CH2CC + O → CHCC + OH reaction with all species adsorbed on Ru(10-15) / harmonic transition-state theory on rev-vdW-DF2 (remark: this method missed its lab check on barriers; a much lower path may exist) / base-10 logarithm of the per-site forward rate constant in s⁻¹ at 200 °C and unit coverages: -4.8 / base-10 logarithm of the per-site forward rate constant in s⁻¹ at 300 °C and unit coverages: -1.7 / base-10 logarithm of the per-site forward rate constant in s⁻¹ at 400 °C and unit coverages: 0.6 / log₁₀(k_−1/s⁻¹), reverse step, per site with θ = 1 for each reacting adsorbate, T = 300 °C: 2.2
reaction Rh(EtCp)(chd)* + O* → Rh(chd)* + cyclo[C(CH2CH3)(O)CHCHCHCH]* on Rh(111), chd: 1,3-cyclohexadiene / harmonic transition-state theory on r²SCAN+rVV10//rev-vdW-DF2 (remark: the same calculation in rev-vdW-DF2 missed its lab check on barriers; the path may rise further; a lower path, on which other bonds change too, may exist; only an estimate, as no saddle converged; the slab's lower magnetic state isn't used) / base-10 logarithm of the per-site forward rate constant in s⁻¹ at 200 °C and unit coverages: 3.7 / base-10 logarithm of the per-site forward rate constant in s⁻¹ at 300 °C and unit coverages: 5.2 / base-10 logarithm of the per-site forward rate constant in s⁻¹ at 400 °C and unit coverages: 6.2 / log₁₀(k_−1/s⁻¹), reverse step, per site with θ = 1 for each reacting adsorbate, T = 300 °C: -3.4
cyclo[C(CHCH)CHCHCHCH](ads) + O(ads) → cyclo[C(CHC)CHCHCHCH](ads) + OH(ads) on Ni(111) / harmonic transition-state theory on RPBE//rev-vdW-DF2 / base-10 logarithm of the per-site forward rate constant in s⁻¹ at 200 °C and unit coverages: -0.3 / base-10 logarithm of the per-site forward rate constant in s⁻¹ at 300 °C and unit coverages: 2.0 / base-10 logarithm of the per-site forward rate constant in s⁻¹ at 400 °C and unit coverages: 3.7 / log₁₀(k_−1/s⁻¹), reverse step, per site with θ = 1 for each reacting adsorbate, T = 300 °C: 3.6
the reaction Mo(CH2CHCH2)Cp(CO)* → Mo(CH2CHCH2)(Cp)* + CO* on Mo(111) / harmonic transition-state theory on RPBE//rev-vdW-DF2 / decadic logarithm of the forward rate coefficient in s⁻¹ at 200 °C: 12.9 / decadic logarithm of the forward rate coefficient in s⁻¹ at 300 °C: 12.9 / decadic logarithm of the forward rate coefficient in s⁻¹ at 400 °C: 12.9
AlF2(ads) → AlF(ads) + F(ads) on Al-terminated Al3Ta(110) / harmonic transition-state theory on r²SCAN+rVV10//rev-vdW-DF2 (remark: the same calculation in rev-vdW-DF2 missed its lab check on barriers) / decadic logarithm of the forward rate coefficient in s⁻¹ at 200 °C: 4.6 / decadic logarithm of the forward rate coefficient in s⁻¹ at 300 °C: 6.3 / decadic logarithm of the forward rate coefficient in s⁻¹ at 400 °C: 7.5 / log₁₀(k_−1/s⁻¹), reverse step, per site with θ = 1 for each reacting adsorbate, T = 300 °C: 13.1
the reaction CH3OH* → CH3* + OH* on Al/Rh-terminated RhAl(110) / harmonic transition-state theory on r²SCAN+rVV10//rev-vdW-DF2 (remark: the same calculation in rev-vdW-DF2 missed its lab check on barriers) / decadic logarithm of the forward rate coefficient in s⁻¹ at 200 °C: -1.1 / decadic logarithm of the forward rate coefficient in s⁻¹ at 300 °C: 1.4 / decadic logarithm of the forward rate coefficient in s⁻¹ at 400 °C: 3.2 / log₁₀(k_−1/s⁻¹), reverse step, per site with θ = 1 for each reacting adsorbate, T = 300 °C: -6.2 / log10 of the fraction of gas-phase collisions with the surface that lead to reaction at 300 °C: -8.2
the reaction CH3NCH* → CH2NCH* + H* on Ru/Si-terminated CsCl-type RuSi(110) / harmonic transition-state theory on RPBE//rev-vdW-DF2 / decadic logarithm of the forward rate coefficient in s⁻¹ at 200 °C: -4.8 / decadic logarithm of the forward rate coefficient in s⁻¹ at 300 °C: -1.9 / decadic logarithm of the forward rate coefficient in s⁻¹ at 400 °C: 0.1 / log₁₀(k_−1/s⁻¹), reverse step, per site with θ = 1 for each reacting adsorbate, T = 300 °C: 5.1
MoO2Br(ads) → MoOBr(ads) + O(ads) on Si-terminated Mo3Si(110) / harmonic transition-state theory on RPBE//rev-vdW-DF2 / decadic logarithm of the forward rate coefficient in s⁻¹ at 200 °C: 6.1 / decadic logarithm of the forward rate coefficient in s⁻¹ at 300 °C: 7.3 / decadic logarithm of the forward rate coefficient in s⁻¹ at 400 °C: 8.2 / log₁₀(k_−1/s⁻¹), reverse step, per site with θ = 1 for each reacting adsorbate, T = 300 °C: 7.6
*CH3CC → *CH2CC + *H on the Al/Ir-terminated IrAl(110) facet / harmonic transition-state theory on rev-vdW-DF2 (remark: this method missed its lab check on barriers) / decadic logarithm of the forward rate coefficient in s⁻¹ at 200 °C: 3.9 / decadic logarithm of the forward rate coefficient in s⁻¹ at 300 °C: 5.5 / decadic logarithm of the forward rate coefficient in s⁻¹ at 400 °C: 6.6 / log₁₀(k_−1/s⁻¹), reverse step, per site with θ = 1 for each reacting adsorbate, T = 300 °C: 5.2
O atom transfer from adsorbed WOF3 to the Si-terminated (112) surface of tetragonal WSi2, leaving WF3* / harmonic transition-state theory on r²SCAN+rVV10//rev-vdW-DF2 (remark: the same calculation in rev-vdW-DF2 missed its lab check on barriers; a much lower path may exist) / decadic logarithm of the forward rate coefficient in s⁻¹ at 200 °C: -3.0 / decadic logarithm of the forward rate coefficient in s⁻¹ at 300 °C: -0.3 / decadic logarithm of the forward rate coefficient in s⁻¹ at 400 °C: 1.7
bond scission in MoOCl* yielding MoCl* + O* on hexagonal MoSi2(10-11) terminated by Si atoms / harmonic transition-state theory on r²SCAN+rVV10//rev-vdW-DF2 (remark: the same calculation in rev-vdW-DF2 missed its lab check on barriers) / decadic logarithm of the forward rate coefficient in s⁻¹ at 200 °C: 10.6 / decadic logarithm of the forward rate coefficient in s⁻¹ at 300 °C: 11.0 / decadic logarithm of the forward rate coefficient in s⁻¹ at 400 °C: 11.4 / log₁₀(k_−1/s⁻¹), reverse step, per site with θ = 1 for each reacting adsorbate, T = 300 °C: 8.5
reaction Ti(cyclo[CCHCHCHCH])(CH3)2(Cp)* → Ti(CH3)2(Cp)* + cyclo[CCHCHCHCH]* on N/Ti-terminated TiN(100) / harmonic transition-state theory on RPBE//rev-vdW-DF2 (remark: only an estimate, as no saddle converged) / decadic logarithm of the forward rate coefficient in s⁻¹ at 200 °C: 11.1 / decadic logarithm of the forward rate coefficient in s⁻¹ at 300 °C: 11.6 / decadic logarithm of the forward rate coefficient in s⁻¹ at 400 °C: 11.9
the reaction NH2* + O* → NH* + OH* on Si-terminated MnP-type RhSi(011) (axes b < a < c) / harmonic transition-state theory on RPBE//rev-vdW-DF2 / base-10 logarithm of the per-site forward rate constant in s⁻¹ at 200 °C and unit coverages: 10.4 / base-10 logarithm of the per-site forward rate constant in s⁻¹ at 300 °C and unit coverages: 10.6 / base-10 logarithm of the per-site forward rate constant in s⁻¹ at 400 °C and unit coverages: 10.8 / log₁₀(k_−1/s⁻¹), reverse step, per site with θ = 1 for each reacting adsorbate, T = 300 °C: 12.8
reaction Ti(N(CH3)2)2Cl* + AlH(CH3)2Cl* → Ti(N(CH3)2)2(CH3)Cl* + AlH(CH3)Cl* on Al-terminated γ-TiAl(110) / harmonic transition-state theory on optB88-vdW//rev-vdW-DF2 (remark: the same calculation in rev-vdW-DF2 missed its lab check on barriers; a bond is so stretched that an adsorbate may be little more than its pieces; a lower path, on which other bonds change too, may exist; the barrier may be far too high, as the path may not begin at the reactant's lowest pose) / base-10 logarithm of the per-site forward rate constant in s⁻¹ at 200 °C and unit coverages: -2.6 / base-10 logarithm of the per-site forward rate constant in s⁻¹ at 300 °C and unit coverages: 0.0 / base-10 logarithm of the per-site forward rate constant in s⁻¹ at 400 °C and unit coverages: 1.8
the reaction SiHF3* → SiF3* + H* on Si/Ti-terminated C54-TiSi2(131) (axes a < b < c) / harmonic transition-state theory on RPBE//rev-vdW-DF2 (remark: no saddle, as the path falls straight to the products) / decadic logarithm of the forward rate coefficient in s⁻¹ at 200 °C: 12.8 / decadic logarithm of the forward rate coefficient in s⁻¹ at 300 °C: 12.8 / decadic logarithm of the forward rate coefficient in s⁻¹ at 400 °C: 12.7 / log₁₀(k_−1/s⁻¹), reverse step, per site with θ = 1 for each reacting adsorbate, T = 300 °C: 10.9 / log10 of the fraction of gas-phase collisions with the surface that lead to reaction at 300 °C: -0.3
elementary step Al(Me-AMD)I* → Al(Me-AMD)* + I* over the Al–Co-terminated (110) surface of CoAl, Me-amd: N,N'-dimethylacetamidinate / harmonic transition-state theory on RPBE//rev-vdW-DF2 (remark: a bond is so stretched that an adsorbate may be little more than its pieces) / decadic logarithm of the forward rate coefficient in s⁻¹ at 200 °C: 10.9 / decadic logarithm of the forward rate coefficient in s⁻¹ at 300 °C: 11.2 / decadic logarithm of the forward rate coefficient in s⁻¹ at 400 °C: 11.3
Zn(C2H5)2F(a) → Zn(C2H5)F(a) + C2H5(a) on the tungsten (110) surface / harmonic transition-state theory on RPBE//rev-vdW-DF2 (remark: an adsorbate has partly split) / decadic logarithm of the forward rate coefficient in s⁻¹ at 200 °C: 13.0 / decadic logarithm of the forward rate coefficient in s⁻¹ at 300 °C: 13.1 / decadic logarithm of the forward rate coefficient in s⁻¹ at 400 °C: 13.1 / log₁₀(k_−1/s⁻¹), reverse step, per site with θ = 1 for each reacting adsorbate, T = 300 °C: 4.8
elementary step CH3NC(CH3)NCH* + * → CH3NC(CH3)NC* + H* on Cu(111) / harmonic transition-state theory on optB88-vdW//rev-vdW-DF2 (remark: the same calculation in rev-vdW-DF2 missed its lab check on barriers) / decadic logarithm of the forward rate coefficient in s⁻¹ at 200 °C: 4.5 / decadic logarithm of the forward rate coefficient in s⁻¹ at 300 °C: 6.1 / decadic logarithm of the forward rate coefficient in s⁻¹ at 400 °C: 7.3 / log₁₀(k_−1/s⁻¹), reverse step, per site with θ = 1 for each reacting adsorbate, T = 300 °C: 6.5
surface reaction CHCHCCH_ads → CHCHC_ads + CH_ads at the Al-terminated (001) surface of θ-CuAl2 / harmonic transition-state theory on RPBE//rev-vdW-DF2 / decadic logarithm of the forward rate coefficient in s⁻¹ at 200 °C: -1.5 / decadic logarithm of the forward rate coefficient in s⁻¹ at 300 °C: 1.0 / decadic logarithm of the forward rate coefficient in s⁻¹ at 400 °C: 2.7 / log₁₀(k_−1/s⁻¹), reverse step, per site with θ = 1 for each reacting adsorbate, T = 300 °C: -3.2
the reaction MoO2(NH2)Cl2* + H* → MoO2(NH2)Cl* + HCl* on Mo/N-terminated β-Mo2N(001) / harmonic transition-state theory on optB88-vdW//rev-vdW-DF2 (remark: the same calculation in rev-vdW-DF2 missed its lab check on barriers; close to its periodic image, so may depend on the cell's size; only an estimate, as no saddle converged) / base-10 logarithm of the per-site forward rate constant in s⁻¹ at 200 °C and unit coverages: -3.7 / base-10 logarithm of the per-site forward rate constant in s⁻¹ at 300 °C and unit coverages: -0.5 / base-10 logarithm of the per-site forward rate constant in s⁻¹ at 400 °C and unit coverages: 1.7 / log₁₀(k_−1/s⁻¹), reverse step, per site with θ = 1 for each reacting adsorbate, T = 300 °C: 5.9
the reaction CH3O* → CH3* + O* on Si-terminated NiSi2(111) / harmonic transition-state theory on optB88-vdW//rev-vdW-DF2 (remark: the same calculation in rev-vdW-DF2 missed its lab check on barriers) / decadic logarithm of the forward rate coefficient in s⁻¹ at 200 °C: -9.6 / decadic logarithm of the forward rate coefficient in s⁻¹ at 300 °C: -5.6 / decadic logarithm of the forward rate coefficient in s⁻¹ at 400 °C: -2.7 / log₁₀(k_−1/s⁻¹), reverse step, per site with θ = 1 for each reacting adsorbate, T = 300 °C: -8.4
SiHCl* dissociation to SiH* + Cl* over Si-terminated HfSi(210) (lattice constants b < c < a) / harmonic transition-state theory on rev-vdW-DF2 (remark: this method missed its lab check on barriers) / decadic logarithm of the forward rate coefficient in s⁻¹ at 200 °C: 12.3 / decadic logarithm of the forward rate coefficient in s⁻¹ at 300 °C: 12.3 / decadic logarithm of the forward rate coefficient in s⁻¹ at 400 °C: 12.4 / log₁₀(k_−1/s⁻¹), reverse step, per site with θ = 1 for each reacting adsorbate, T = 300 °C: 10.6
elementary step RuCl2(CO)3* + AlCl2* → RuCl(CO)3* + AlCl3* on Al-terminated RuAl(100) / harmonic transition-state theory on rev-vdW-DF2 (remark: this method missed its lab check on barriers; no saddle, as the path falls straight to the products) / base-10 logarithm of the per-site forward rate constant in s⁻¹ at 200 °C and unit coverages: 11.9 / base-10 logarithm of the per-site forward rate constant in s⁻¹ at 300 °C and unit coverages: 12.0 / base-10 logarithm of the per-site forward rate constant in s⁻¹ at 400 °C and unit coverages: 12.0 / log₁₀(k_−1/s⁻¹), reverse step, per site with θ = 1 for each reacting adsorbate, T = 300 °C: 2.2
reaction Ir(cyclo[CH2CHCHCHCHCH])(EtCp)* → Ir(EtCp)* + cyclo[CH2CHCHCHCHCH]* on Ir(111) / harmonic transition-state theory on r²SCAN+rVV10//rev-vdW-DF2 (remark: the same calculation in rev-vdW-DF2 missed its lab check on barriers) / decadic logarithm of the forward rate coefficient in s⁻¹ at 200 °C: 6.7 / decadic logarithm of the forward rate coefficient in s⁻¹ at 300 °C: 7.8 / decadic logarithm of the forward rate coefficient in s⁻¹ at 400 °C: 8.6 / log₁₀(k_−1/s⁻¹), reverse step, per site with θ = 1 for each reacting adsorbate, T = 300 °C: -2.2